Calculated properties

With RPBE//rev-vdW-DF2, we obtain for SiH3Cl* → SiH3* + Cl* on Mo(111) (remark: not checked against measurements) a surface reaction energy ΔE, each adsorbate in its own cell of -1.92 eV.
With optB88-vdW//rev-vdW-DF2, we obtain for the reaction OH* → H* + O* on Rh(111) precovered with 11.9 O per nm² (1.01 nm² cell) (remark: not checked against measurements) a surface reaction energy ΔE, each adsorbate in its own cell of 0.66 eV.
Calculations on the formation of CH3CH(CH3)CH3* and Ta(CH3)3Cl* from Ta(CH3CH(CH2)CH3)(CH3)3Cl* and H* on the Al termination of Al3Ta(110) with RPBE//rev-vdW-DF2 (remark: this method puts whole depositions too far uphill) yield a surface reaction energy ΔE, each adsorbate in its own cell of -2.18 eV.
With rev-vdW-DF2//r2SCAN+rVV10, we obtain for the reaction RuCpEt(CO)2 → Ru(C5H5)Et(CO)* + CO (RuCpEt(CO)2 = dicarbonyl(cyclopentadienyl)(ethyl)ruthenium) on methyl-functionalized amorphous SiO2 (model of SiOCH) with 2.8 Si-CH3/nm² and 1.4 OH/nm² (1.45 nm² cell) (remark: not checked against measurements; one patch of a glass that a learned potential made; the slab may have a lower form) a final-state energy with products adsorbed, relative to reactants at infinite separation of 1.34 eV, a reaction energy including product desorption, relative to the separated reactants of 1.60 eV and a desorption energy of the gaseous by-product of 0.27 eV.